DFT results

compound; space group; system; theory; calculated VBM–CBM gap [eV]
ScGaAlN3; I4mm; at 5 GPa; DFT-HSE06; 1.94
ordered Sn0.75Ge0.25C; Amm2; -; DFT-PBEsol; 1.29
Cd3Mg3S2Se4; P3m1; -; DFT-HSE06; 2.25
MgCd2Nd; Fm-3m; -; PBEsol+SOC; 0.00
LaNiAl3; I-4m2; lattice fixed to that of LaNiGa3; DFT-HSE06; 0.00
Ba3La4Se9; R3; -; DFT-HSE06; 2.91
Hf2RuSi2; Immm; -; DFT-HSE06; 0.00
MoWO5; Amm2; -; rMS-RPBEl; 0.00
ZrGeO4 (zirconium orthogermanate); Cmmm; +3% biaxial strain parallel to (001), zero out-of-plane strain; DFT (LDA); 0.90
Hf3S2Se3Te; P3m1; -2.4% biaxial strain parallel to (0001), zero out-of-plane strain; DFT (LDA); 0.00
AlPOTeSe2; P1; -; DFT-PBEsol; 1.16
Sn7GeAs8Se8; P2; P = 4 GPa; SCAN+rVV10; 1.04